compound	symmetry	theory	largest local spin magnetic moment μ_spin [μB]
chromium selenide bromide (CrSeBr)	P3m1	HSE06	3.215